Calculated properties

| Compound | Symmetry | System | Functional | Remark | Result |
|---|---|---|---|---|---|
| amorphous multicomponent oxide with In, Ga and Zn cations in a mole ratio of 3:1:1 | - | O atom (bonded to 3 In; to 3 In and 1 Ga without the defect; 1.75 Å from the defect) at interstitial H (charge -1; as a hydroxyl; nearest metals Ga at 2.5 Å, In at 2.7 Å, In at 3.0 Å, In at 3.0 Å and In at 3.3 Å) | HSE06 on r2SCAN geometries | such values missed their lab check; a learned potential made the glass; it may ionize in a larger cell; metals trap two of the electrons, and in HSE06 such forms are almost never as stable as charge +1; includes a lasting rearrangement of the glass | C_Q(¹⁷O) 3.50 MHz |
| bare amorphous InGaZnO4 | - | O atom (in C6H15O3Si; bonded to C and Si, and to Zn of the surface) of reacted Si(OEt)4 (split into C6H15O3Si (on O and Zn) and C2H5O (on Zn)), coverage 0.86 per nm² | r2SCAN ΔSCF on r2SCAN+rVV10 geometries | its lab check passed, but had no case like this; one small patch, and a learned potential made the glass; other products may be lower | O 1s XPS binding energy referred to the vacuum level of the surface before adsorption and calibrated to a single measured peak 538.54 eV; O 1s core-level shift with respect to the substrate line 2.51 eV; O 1s initial-state shift vs. the substrate line 1.46 eV; final-state contribution to the O 1s core-level shift relative to the substrate peak 1.05 eV |
| gas-phase CoCl⁺ production via e⁻ + CoCl(OH) → CoCl⁺ + OH + 2e⁻ | - | - | CCSD(T)//ωB97X-D3(BJ) | not checked against measurements | minimum energy thermochemically required for the reaction at 0 K 12.95 eV |
| calcium palladium arsenide (CaPd<sub>2</sub>As<sub>2</sub>) | I4/mmm, no. 139 | r2SCAN structure | r2SCAN with spin–orbit coupling | - | a-axis ρ₀λ figure of merit in the constant-mean-free-path approximation 17.6 ×10⁻¹⁶ Ω m²; ρ₀λ product along c (constant mean free path approximation) 10.5 ×10⁻¹⁶ Ω m²; ρλ (constant λ, from direction-averaged σ) 14.4 ×10⁻¹⁶ Ω m² |
| *CH<sub>3</sub>CH<sub>2</sub>CH<sub>2</sub> → *CH<sub>3</sub>CHCH<sub>2</sub> + *H over Ir(111) | - | - | harmonic transition-state theory on rev-vdW-DF2 | this method missed its lab check on barriers | base-10 logarithm of the forward reaction rate constant in s⁻¹ at 200 °C 9.7; base-10 logarithm of the forward reaction rate constant in s⁻¹ at 300 °C 10.3; base-10 logarithm of the forward reaction rate constant in s⁻¹ at 400 °C 10.7; lg(k<sub>rev</sub>/s⁻¹) at 300 °C, site-normalised, unit coverages 6.7 |
| gas-phase dissociation tBuCl⁺ → CH3CCl(CH2)CH3 + H⁺ | - | parent molecule: tert-butyl chloride | ωB97M-V//ωB97X-D3(BJ) | not checked against measurements; the ion is at best metastable | dissociation energy (T = 0 K) 7.44 eV |
| gaseous Bi(SiH3)⁺ | - | doublet, cation of: (silyl)bismuth | ωB97X-D3(BJ) | - | zero-point energy correction 0.653 eV; lowest harmonic vibrational wavenumber 255 1/cm; highest harmonic frequency ω<sub>max</sub> 2313 1/cm |
| bond scission in a free SnH<sub>3</sub>(NiPr<sub>2</sub>) molecule to form SnH<sub>3</sub> and NiPr<sub>2</sub> | - | - | r2SCAN-D4//ωB97X-D3(BJ) | not checked against measurements | BDE at 0 K 2.19 eV |
| HCl/hydroxylated m-HfO<sub>2</sub>(001), bridging OH density 7.6 nm⁻² | - | coverage 0.95 per nm², intact | RPBE-D3//r2SCAN+rVV10 | not checked against measurements; at best metastable, as a reacted form is lower in r2SCAN+rVV10 | energy of adsorption, negative when adsorption is favorable -0.33 eV |
| Re⁺ production in the gas phase through e⁻ + ReS → Re⁺ + S + 2e⁻ | - | - | CCSD(T)//ωB97X-D3(BJ) | not checked against measurements; a ground state's spin is unsure | minimum energy thermochemically required for the reaction at 0 K 11.29 eV |
| Cl_1 on Mo(110) | - | - | DFT (PBEsol) | the same calculation in r2SCAN+rVV10 missed its lab check on barriers | minimum activation energy for surface diffusion by hopping 0.229 eV |
| gas-phase reaction [MgPh2]2 → 2 MgPh2 | - | - | r2SCAN-D4//PBE0-D3(BJ) | not checked against measurements | dissociation enthalpy at 298 K 154.8 kJ/mol |
| monoclinic P21/c Hf<sub>0.5</sub>Zr<sub>0.5</sub>O<sub>2</sub> with 12.5% cation-site Al doping and 3.12% of O sites vacant for charge compensation | - | clamped to the polar phase's (111) plane at 0% biaxial strain, in its own lowest orientation, one quasi-random Hf14Zr14Al4O62 cell | DFT (PBEsol) | not checked against measurements | mean static dielectric constant at fixed strain 22.6; clamped out-of-plane static permittivity, long axis ≈55° and twofold axis ≈55° from the film normal, normal within its acute angle 21.0; mean high-frequency relative permittivity 4.88; lowest principal static dielectric constant at constant strain 17.4; ε<sub>2</sub>^S (static, ε<sub>1</sub>^S ≤ ε<sub>2</sub>^S ≤ ε<sub>3</sub>^S, principal values) 22.6; maximum principal value of the clamped static dielectric tensor (constant strain) 27.8 |
| alpha-quartz silicon dioxide | - | Ge-As pair (Ge<sub>Si</sub>–As<sub>Si</sub>), charge -1, atom: O with 1 Ge at 1.72 Å and 1 As at 1.82 Å, 1.7 Å from the defect | HSE06 ΔSCF on r2SCAN geometries | such values missed their lab check | O 1s binding energy shift with respect to the pristine bulk -2.04 eV |
| beta-trisilicon tetranitride | - | N interstitial (N<sub>i</sub>), charge 0, spin 1/2, about Cs symmetry, nucleus: Si with 5 N at 1.74 to 1.83 Å, 1.83 Å from the atom with the most spin | HSE06 hybrid DFT | the isotropic part lacks core polarization | ²⁹Si isotropic hyperfine coupling constant 10.6 MHz; ²⁹Si dipolar hyperfine coupling T (A∥ = a<sub>iso</sub> + 2T) 0.83 MHz |
| amorphous multicomponent oxide with In, Ga and Zn cations in a mole ratio of 2:2:1 | - | In atom (bonded to 5 O; 3.95 Å from the defect) at interstitial H (charge -1; as H on metal; nearest metals Zn at 1.8 Å, In at 1.8 Å, Ga at 2.5 Å, Ga at 3.1 Å and In at 3.2 Å) | r2SCAN meta-GGA | not checked against measurements; a learned potential made the glass; usually not the lowest form at this charge; without the cell's charged background, about 0.2 eV higher per unit of positive charge; with the core hole its sign may differ | initial-state chemical shift of the In 1s binding energy from its mean in the defect-free film 0.09 eV; initial-state chemical shift of the In 1s XPS binding energy from the same atom's defect-free value -0.27 eV |
| monoclinic ZrO2 | P21/c | interstitial H next to interstitial O, charge -1, C1 symmetry, local vibrational mode: the 3rd highest of 3, a bend or wag of H across its bond to O | r2SCAN meta-GGA | may lie within the host's longitudinal optical band | fractional contribution of the defect's hydrogen atom to the kinetic energy of the mode 0.79; fractional contribution of the defect's oxygen atom to the kinetic energy of the mode 0.10 |
| vacant O site in amorphous Ga–Zn oxide (Ga:Zn = 1:1) | - | 162-atom sample no. 4, Fermi level at the conduction band minimum, against ½O2 | r2SCAN meta-GGA | a learned potential made the glass; not checked against measurements; corrected for the glass's own relaxation | E<sub>f</sub> + E<sub>m</sub> (lowest formation energy, long-range migration barrier), q = +2 4.54 eV |
| tetragonal (P42/nmc) Hf0.5Zr0.5O2 with Ca on 3.12% of the cation sites, compensating vacancies on 1.56% of the O sites and uncompensated vacancies on 1.56% of the O sites | - | stress-free, one quasi-random Zr16Hf15CaO62 cell | r2SCAN+rVV10 | - | Bader charge of Ca (average) 1.58 e; Bader charge of Hf (average) 2.73 e; Bader charge of Zr (average) 2.62 e; Bader charge of O (average) -1.36 e |
| diamond cubic Si | Fd-3m | C on Si's site next to Pt on Si's site, charge -1, spin 1/2, about Cs symmetry, nucleus: Si with 3 Si at 2.37 Å and 1 Pt at 2.40 Å, 2.4 Å from the atom with the most spin | r2SCAN on HSE06 geometries | rough, as it's sensitive to the k-mesh; the isotropic part lacks core polarization | ²⁹Si isotropic hyperfine coupling constant -175 MHz; ²⁹Si dipolar hyperfine coupling T (A∥ = a<sub>iso</sub> + 2T) -18.1 MHz |
| Ru(EtCp)2 adsorbed on hydroxylated anatase TiO2(001), with 4.7 terminal OH per nm² | - | coverage 0.78 per nm², intact | r2SCAN+rVV10 | the real surface's reconstruction is left out | sum of the net atomic Bader charges over the adsorbate 0.09 e; E<sub>vac</sub>(after adsorption) − E<sub>vac</sub>(before adsorption) -0.44 eV |
| vanadium on W's site beside O on Se's site in free-standing monolayer 2H-WSe2 | - | - | r2SCAN+rVV10 | - | favored charge state with the Fermi energy at the gap centre -1 e |
| molybdenum monocarbide | P-6m2, no. 187 | Cu solute, rich limits set by the pure elements or spontaneous vacancies, ignoring other compounds | r2SCAN meta-GGA | not checked against measurements | equilibrium activation energy for diffusion by the interstitial mechanism, relative to its most stable site (Mo-rich limit) 4.52 eV; equilibrium activation energy for diffusion by the interstitial mechanism, relative to its most stable site (C-rich limit) 4.94 eV |
| amorphous Al<sub>2</sub>O<sub>3</sub> with 7.2×10¹⁴ OH/cm² | - | reaction Mo(CO)6 → Mo(CO)5* + CO at a full inhibitor layer of iodoethane (bound by EtI + H* → C2H5* + HI; 4.5 per nm²), less one molecule per cell,, 1.11 nm² cell | r2SCAN+rVV10 | an unconfirmed saddle; one patch of a glass that a learned potential made; the slab has a lower form | partial charge of the reacting O atom at the transition state from Bader analysis -1.43 e; partial charge of the reacting Mo atom at the transition state from Bader analysis 1.44 e; partial charge of the reacting C atom at the transition state from Bader analysis 1.14 e |